First-principles data

compound & space group & theory & largest lasting moment of a d shell in the paramagnet [μB] & largest instantaneous moment of a d shell [μB] & mass enhancement of the quasiparticles \\
\hline
IrCo$_{5}$Ni & Cmcm & PBEsol+DMFT & 0.787 & 1.623 & 2.044 \\